Computed values

When PbLaAlS4 in P2_1, no. 4 (wavelength: 1550) is calculated with at 1550 nm, r²SCAN carried to HSE06's gap by Miller's rule, the largest effective nonlinear optical coefficient d_eff under phase matching at 1550 nm is 15.09 pm/V, the d_eff²/n³ for phase-matched SHG at 1550 nm is 14.84 pm²/V², the powder SHG coefficient at 1550 nm is 12.90 pm/V and the largest nonlinear optical coefficient d at 1550 nm with all waves polarised in the same direction is 17.41 pm/V. We ran r²SCAN+rVV10 on Hg3I2Br in I4/mmm, no. 139 and found that its volume per atom is 34 Å^3/atom. We ran r²SCAN+rVV10 on CePdBi in F-43m, no. 216 and found that its volume per atom is 27 Å^3/atom. When hexagonal NiSb is calculated with r2SCAN, the ρ(300 K) is 8 uOhm cm. When TlGaTe2 in I4/mcm, no. 140 is calculated with r²SCAN+rVV10, the static dielectric constant is 32. We ran HSE06 on Si2AsPCl2 in Pm, no. 6 and found that its calculated Eg is 2.8 eV. We ran r2SCAN on LiCu2VO4 in I-42m, no. 121 and found that its formation energy from the elements is -1.8 eV atom⁻¹. We ran r2SCAN on AcAgPb in P6_3mc, no. 186 and found that its volume per atom is 30 Å^3/atom. When Bi3TeBr7 in P3m1, no. 156 is calculated with r2SCAN, the ε_elec from r2SCAN is 5.73. When BiPoF in R-3m, no. 166 is calculated with vdW-DF-cx, the volume per atom is 27 Å^3/atom. We ran r2SCAN on Li2NiP2 in Cmcm, no. 63 and found that its ion-clamped dielectric constant is 10.02. We ran r2SCAN on Na2BiAuCl6 in R3, no. 146 and found that its volume per atom is 27 Å^3/atom.